DFT results

- bare amorphous InGaZnO4, Ta atom (bonded to 5 Cl, and to O of the surface) of intact adsorbed TaCl5, coverage 0.86 per nm²: HSE06 ΔSCF on r²SCAN+rVV10 geometries (remark: not checked against measurements; one small patch, and a learned potential made the glass; partly dissociated, with a bond stretched by over 18%; a bond of the surface opens; less sure, as electrons probably drifted into a level that the hole pulls down; less sure for a transition metal in a compound) Ta 4f7/2 XPS peak shift in binding energy, referenced to Ta with 5 bonded Cl neighbours in TaCl₅ vapour -0.99 eV